Calculated properties

Experimentally, CSi (3C, F-43m) at ambient pressure has a Debye temperature of 1200 K (300 K). Experimentally, CSi (cubic, F-43m) at ambient pressure has a longitudinal speed of sound of 11.2 km/s. Experimentally, CSi (phase not stated) at ambient pressure has a transverse speed of sound of 7.57 km/s (typical polycrystalline ceramic, density 3.16 g/cm3). Experimentally, CSi (β, F-43m) at ambient pressure has a Poisson's ratio of 0.17. With GGA-PBEsol, we obtain for 3C-CSi in F-43m (at a pressure of 10 GPa) a Poisson's ratio from the Hill-averaged bulk and shear moduli of 0.198, an aggregate compressional wave velocity VP of 12.44 km/s, a shear sound speed (polycrystalline) of 7.629 km/s and a Debye temperature ΘD from the average sound velocity of 1167 K.